DFT results

Q: What does r²SCAN give for PtRh$_4$Fe$_3$ [Pmma]?
A: The volume is 14 Å³ per atom.

Q: What does r²SCAN give for Li$_5$BrO$_6$ [C2/m]?
A: The electrons per atom (filled shells, Br 4p) is 1.7, the band centre from the valence band top (filled shells, Br 4p) is -7.05 eV, the electrons per atom (filled shells, O 2p) is 5.0 and the band centre from the valence band top (filled shells, O 2p) is -2.07 eV.

Task: estimate the r²SCAN result for Au$_2$Cu$_6$Ge [P2/m].
Answer: nearest neighbours (Cu–Ge) 2.37 Å, nearest neighbours (Cu–Cu) 2.47 Å and nearest neighbours (Cu–Au) 2.63 Å

Q: What does r²SCAN+rVV10 give for C10H13ClN2O3S [P21]?
A: The field gradient Vzz (S) is 5.78 ×10²¹ V/m², the field gradient's asymmetry (S) is 0.10, the quadrupole coupling size (S) is 9.69 MHz, the highest NQR line (S) is 4.86 MHz, the field gradient Vzz (Cl) is 34.8 ×10²¹ V/m² and the field gradient's asymmetry (Cl) is 0.12.